When Ge₂HfZrO₆ (space group #99) is calculated with SevenNet-0 (machine-learned potential), the E_f is -2.32 eV atom⁻¹.